DFT results

[PET-OMat-S (machine-learned potential)] MgZnTe2 (R3m), (11-20) face, 6.6 Å film: surface energy = 0.28 J/m2
[GGA-PBE] WSn2 (P6222), (0001) surface, 5.0 Å film: surface energy = 0.86 J/m2